First-principles data

reaction Ti(cyclo[CCHCHCHCH])(CH3)2(Cp)* → Ti(CH3)2(Cp)* + cyclo[CCHCHCHCH]* on Si-terminated TiSi(210) (axes b < c < a)
functional: rev-vdW-DF2
breaking Ti-C bond distance at the TS: 3.17 Å
imaginary frequency of the transition state (magnitude, rigid slab): 71 1/cm
Q_ads^TS (Bader, net): -1.32 e
ΔZPE‡ (forward): 0.01 eV